clean a-InGaZnO$_4$ slab, intact adsorbed AlCl3, adsorbed at an areal density of 0.86/nm² | r²SCAN on r²SCAN+rVV10 geometries (remark: one small patch, and a learned potential made the glass) | ΔVL on adsorption with respect to the adsorbate-free substrate 0.39 eV